DFT results

Within DFT (r2SCAN), a substitutional oxygen impurity at the carbon site (next to 6 V) in V3Nb5C3N5 in P3m1 (16.7% O) is found to have a lattice constant a of 2.917 Å, a lattice constant c of 22.27 Å, a mean distance from the doped site to its 6 nearest neighbours of 2.161 Å and a change in volume per atom of -0.102 %.
Within revTPSS, SnZn2Se2S2 in P2 is found to have an onset of strong absorption (10 per μm) of 2.295 eV, a reflectance at 589 nm of 26.54 %, a refractive index at 589 nm of 3.082, an extinction coefficient at 589 nm of 0.344, a refractive index at 193 nm of 2.249 and an extinction coefficient at 193 nm of 2.060.
Within r²SCAN+D3(BJ)-ATM, a neutral niobium antisite on the scandium site in NbAlSc2O7 in Cm (33-atom cell) is found to have a net spin moment of the cell of 2 μB and a largest spin moment on one atom of 1.005 μB.
Within r²SCAN+D3(BJ)-ATM, a substitutional fluorine impurity at the oxygen site in CdGeTeO6 in P312 (1 in 18) is found to have a substitution energy of 0.25 eV.
Within hybrid DFT (HSE06), GaScO3(001) in C2/c (7.9 Å film) is found to have a calculated smallest direct gap of 4.773 eV.
Within rVV10, InSbSe3 in Cmc21 is found to have a formation energy of -0.35 eV per atom.
Within DFT (r2SCAN), P substituting for Se (next to 6 Pb) in Pb3SnS2Se2 in Pmm2 (1 in 8) is found to have a substitution energy of 1.84 eV.
SrPb4Se2S3 in Immm was studied in DFT-LDA (remark: doubtful: it includes the strain energy of another functional's geometry), where its formation energy equals -1.01 eV per atom.
Within hybrid DFT (HSE06), Pb3SSeTe(100) in C2/m (13.0 Å film) is found to have a calculated band gap of 1.15 eV.
Within DFT (PBEsol), a neutral Sr vacancy in SrMgAl3 in I-4m2 (45-atom cell) is found to have a density of states within about 0.4 eV of the Fermi level of 0.325 states/eV per atom.
The (11-20) surface of PtBi2Se in R-3m (7.9 Å film) was studied in DFT (PBEsol), where its calculated band gap equals 0.00 eV.
Within DFT (PBEsol), InSbTe4 in C2/m is found to have a volume of 30.0 Å³ per atom.